First-principles data

4H-SiC in P63mc, As on Si's site next to a vacancy of C, 4H polytype, charge 0, spin 1/2, on the hexagonal site of Si and the quasi-cubic site of C, about Cs symmetry, nucleus: C with 4 Si at 1.88 to 1.89 Å, 1.88 Å from the atom with the most spin | r²SCAN on HSE06 geometries (remark: in a test radical the isotropic part was over 25% off the all-electron value) | ¹³C Fermi contact term a: 36.8 MHz | dipolar part of the ¹³C hyperfine interaction, (A∥ − A_iso)/2: 3.97 MHz